Calculated properties

Q: What does PBEsol give for Ru3Ge (Fm-3m)?
A: The net magnetic moment μ is 0.37 μB/atom.